Formula, Symmetry, Case, Functional, Average DOS within approximately ±0.2 eV of the Fermi level [states/eV per atom]
Ta2Be, I4/mcm, on the lattice of Ta2Ni, LAK, 0.609